First-principles data

formula	system	theory	remark	energy relative to the polar o-phase (Pca2_1) film [meV per formula unit]
antipolar orthorhombic Pbca HfO₂	on a (101) polar-phase template at -2% epitaxial strain, each phase in its own minimum-energy orientation	HSE06 on r²SCAN+rVV10 geometries	not checked against measurements	-24.3